First-principles data

WC predicts that BaSr2FeO5 in Immm (remark: doubtful) has a formation energy per atom of -2.56 eV atom⁻¹.

MACE-MPA-0 (machine-learned potential) gives CaAl2TiO6 in R3, rhombohedral a formation energy per atom of -3.13 eV atom⁻¹.

PET-MAD-S 1.6 (machine-learned potential) predicts that Rb3AuC4N4 in R3c, rhombohedral has a formation energy per atom of -0.26 eV atom⁻¹.

DFT-PBEsol gives InGa3N4 in R3m a formation energy per atom of -0.38 eV atom⁻¹.